DFT results

(010) BaLaNO surface [Pca21, orthorhombic], 8.6 Å thick by PBEsol → surface energy per unit area 0.4 J m-2
(100) D022 WNi3 surface, 5.3 Å thick by HISS+SOC (remark: doubtful: it includes the strain energy of another functional's geometry) → surface energy per unit area 3.1 J m-2
MgTiZn2 [Fm-3m], (110) surface, 4.5 Å film by LDA (remark: doubtful: it includes the strain energy of another functional's geometry) → surface energy per unit area 1.3 J m-2
(100) CaRh2GaSi surface [P4/nmm, tetragonal], 4.1 Å thick by PBEsol → surface energy per unit area 1.5 J m-2
UGe3 [Pm-3m], (111) surface, 9.6 Å film by PBEsol → surface energy per unit area 1.4 J m-2
YC (yttrium monocarbide) [C2/m, monoclinic], (010) surface, 8.7 Å thick by HSE12s (remark: doubtful: it includes the strain energy of another functional's geometry) → surface energy per unit area 1.5 J m-2
Tl2HgSe2 [Pbam], (010) surface, 5.7 Å film by r2SCAN+rVV10 → surface energy per unit area 0.4 J m-2
V3B2 [P4/mbm], (100) surface, 5.7 Å film by LDA (remark: doubtful: it includes the strain energy of another functional's geometry) → surface energy per unit area 4.5 J m-2
(101) RbSrCl2Br surface [P4/mbm, tetragonal], 4.7 Å thick by rMS-RPBEl (remark: doubtful: it includes the strain energy of another functional's geometry) → surface energy per unit area 0.2 J m-2
(010) Rh2AgZn3 surface [Cmmm, orthorhombic], 12.7 Å thick by vdW-DF3-opt1 (remark: doubtful: it includes the strain energy of another functional's geometry) → surface energy per unit area 1.9 J m-2
(110) Sr2Sn3O8 surface [C2/m, monoclinic], 16.7 Å thick by LDA (remark: doubtful: it includes the strain energy of another functional's geometry) → surface energy per unit area 1.2 J m-2
CoSn2 (cobalt distannide) [I4/mcm, tetragonal], (101) surface, 6.1 Å thick by r2SCAN+rVV10 (remark: doubtful: it includes the strain energy of another functional's geometry) → surface energy per unit area 1.0 J m-2
(11-20) KRhSe2 surface [R3m, rhombohedral], 7.7 Å thick by r2SCAN+D3(BJ) → surface energy per unit area 0.9 J m-2
K2PtAs2 [Cmcm], (100) surface, 9.5 Å film by PBEsol → surface energy per unit area 0.3 J m-2
(010) ScTeSe surface [Cmcm, orthorhombic], 21.7 Å thick by PBEsol → surface energy per unit area 0.5 J m-2
(110) MgScRhPd surface [F-43m, cubic], 4.5 Å thick by r2SCAN → surface energy per unit area 1.4 J m-2